Ni3CoTe8 (R-3m), (01-12) face
functional: the study of adsorption in HSE06+D4 (starting from r2SCAN's structures)
ΔE_ads of Cl (HSE06-D4): -0.34 eV